Simulation summary

| crystal | symmetry | case | theory | remark | result |
|---|---|---|---|---|---|
| YBiO4 | No. 13 | (001) face, 5.4-Å-thick slab | hybrid DFT (HSE06) | - | surface energy per unit area 0.90 J m⁻² |
| mitrofanovite Pt3Te4 | R-3m | S substituting for Te (site 1 of 2), 1 in 16 | DFT-PBEsol | - | density of states within about 0.4 eV of the Fermi energy 0.334 states/eV per atom |
| MgLaRh4 | No. 216 | neutral rhodium antisite on the magnesium site, 24 atoms/cell | DFT-PBEsol | - | density of states within about 0.4 eV of the Fermi energy 1.187 states/eV per atom |
| Hf5MnSb2 | I4/mcm | (101) surface, 7.3 Å film | SevenNet-l3i5 (machine-learned potential) | - | surface energy per unit area 1.22 J m⁻² |
| LaY4Al5 | P4/mmm | - | PET-OMat-S (machine-learned potential) | - | arithmetic mean of the Voigt and Reuss shear moduli 31.93 GPa; Hill-averaged Young's modulus 81.55 GPa; C11 74.21 GPa; C12 53.73 GPa; C13 53.56 GPa; C33 79.04 GPa |
| In3AlPAs3 | No. 6 | neutral interstitial aluminum, 32 atoms/cell | DFT (r2SCAN) | - | maximum host-atom displacement 0.219 Å |
| V2ZnN | No. 194 | neutral nitrogen antisite on the zinc site, 32 atoms/cell | hybrid DFT (HSE06) | - | density of states within about 0.4 eV of the Fermi energy 0.424 states/eV per atom |
| CuZnGaSe3 | No. 8 | (010) face, 7.9-Å-thick slab | DFT (r2SCAN) | - | IP 5.30 eV |
| SrAl2Te4 | No. 125 | - | BLYP | - | calculated minimum direct energy gap 1.530 eV |
| Rb2CrF5 | No. 123 | neutral vacant fluorine site (5-fold site), relative to the pure elements, supercell of 32 atoms | WC | doubtful: it includes the strain energy of another functional's geometry | defect formation energy 5.09 eV |
| In2Al3P5 | R3m | (11-20) surface, 8.0 Å film | DFT (r2SCAN) | - | ⟨d_NN⟩ 2.386 Å; slab thickness between the outermost nuclei 6.874 Å; minimum distance between any two atoms 2.307 Å |
| K2AgAuTe2 | No. 187 | - | hybrid DFT (HSE06) | doubtful: it includes the strain energy of another functional's geometry | enthalpy of formation -0.76 eV per atom |
| Cd2Hg2Mg3Zn3Se10 | No. 6 | - | DFT (r2SCAN) | doubtful | absorption index k at 193 nm 1.825 |
| CsVSSe2 | No. 2 | (010) face, 6.6-Å-thick slab | DFT (r2SCAN) | - | CBM depth below vacuum 4.12 eV |
| hafnium pentatelluride | No. 63 | substitutional vanadium impurity at the hafnium site, 1 out of 6 | rMGGAC | doubtful: the moment doesn't fit the electron count, so bands are partly filled on this k-mesh | net spin magnetic moment per cell 1.258 Bohr magnetons; highest spin magnetic moment among all atomic sites 1.778 Bohr magnetons |
| GaAl4N2P3 | No. 119 | - | MACE-MPA-0+D3(BJ) (machine-learned potential) | - | lowest optical phonon frequency at Γ (imaginary shown as negative) 92.48 1/cm |